Computed values

compound	space group	case	theory	remark	result
amorphous SiO₂ film surface with an areal OH density of 4.1/nm²	-	trichloro(cyclopentadienyl)hafnium adsorbed on a full inhibitor layer of bis(dimethylamino)dimethylsilane (bound by SiMe2(NMe2)2 + H* → SiC4H12N* + C2H7N; 2.1 per nm²), less one molecule per cell,, 10 Pa gas pressure, 1.45 nm² cell	transition-state theory on r²SCAN+rVV10	not checked against measurements; one patch of a glass that a learned potential made; the reference layer relaxed to a lower form; the slab has a lower form; with estimated vibrations	log10 of the equilibrium fractional coverage by the intact molecule at 250 °C, ignoring reactions -7.9
decomposition of surface-bound RhCl(CO)₂ to surface-bound Rh(CO)₂ and Cl on Rh(111) with 6.0 coadsorbed NH per nm²	-	periodic surface cell of 1.01 square nanometres	optB88-vdW//rev-vdW-DF2	the same calculation in rev-vdW-DF2 missed its lab check on clean surfaces' barriers; the layer rearranges into a higher form than its reference, and a lower one may exist; the barrier may be too high, as the path starts above the reactants' lowest state; the saddle has no imaginary mode on a rigid slab	activation energy (Ea) relative to the adsorbed reactant state 0.63 eV
C	Fd-3m	K on C's site	r²SCAN with HSE06 band edges	the host's gap may be too narrow	(+/0) CTL above the VBM 2.27 eV; (+/0) CTL below the CBM 3.03 eV; (0/−) CTL above the VBM 3.25 eV; (0/−) CTL below the CBM 2.05 eV; (−/2−) CTL above the VBM 4.38 eV; (−/2−) CTL below the CBM 0.92 eV
cubic Al₃Sc	Pm-3m	chlorine trapped by the scandium vacancy, Sc vacancy creation plus Cl insertion beside 12 Al, chemical potentials set by Cl₂ gas and pure scandium	PBEsol on rescaled r²SCAN geometries	not checked against measurements	solution energy without ZPE correction 2.72 eV; solution energy E_sol with r²SCAN ZPE 2.73 eV
pair of neutral Mo atoms in vacuum	-	different orbitals for different spins, lowest state found	scalar-relativistic r²SCAN	-	total spin squared ⟨S²⟩ at an interatomic distance of 0.7 Å 2.01; total spin squared ⟨S²⟩ at an interatomic distance of 0.8 Å 0.45; total spin squared ⟨S²⟩ at an interatomic distance of 0.9 Å 0.00; total spin squared ⟨S²⟩ at an interatomic distance of 1 Å 0.10; total spin squared ⟨S²⟩ at an interatomic distance of 1.1 Å 0.26; total spin squared ⟨S²⟩ at an interatomic distance of 1.2 Å 0.37
the gas-phase dissociative electron attachment e⁻ + Nb(OMe)2 → Nb(OMe) + OCH3⁻	-	-	ωB97M-V//ωB97X-D3(BJ)	not checked against measurements	thermodynamic threshold (T = 0 K) 3.66 eV
CuAu-I ordered InGaAs2	P-4m2	Nb on Ga's site, net spin 1 μB at charge +1 and 2 μB at charge 0	HSE06	such barriers missed their lab check, and real ones can be far lower	classical barrier for electron capture at charge state +1 (configuration-coordinate diagram) 0.03 eV; electron capture barrier from Marcus theory (initial charge state +1) 0.03 eV; classical hole capture barrier at charge 0 from the configuration coordinate diagram 0.16 eV; Marcus barrier height for hole trapping at the defect with charge 0 0.16 eV
β-Si₃N₄(0001) functionalized with 6.0 NH₂ and 6.0 NH per square nanometer	-	reaction N-SiH2(NEt2)* + N → N-SiH2(NEtCHMe)* + NH (hydrogen abstraction by a radical; following N-H* + SiH2(NEt2)2 → N-SiH2(NEt2)* + HNEt2; the grafted Si is bonded to one NH of the surface), computational cell spanning 1.50 nm^2	r²SCAN+rVV10	charges from the smooth valence density	Bader charge on the reacting C atom in the transition state 0.36 e; Bader charge on the reacting H atom in the transition state 0.26 e; Bader charge on the reacting N atom in the transition state -0.31 e